compound, symmetry, system, functional, surface energy σ [J m⁻²]
PtPd2Ni4, R3m, "(11-20) surface, 4.0 Å film", GGA-PBEsol, 2.26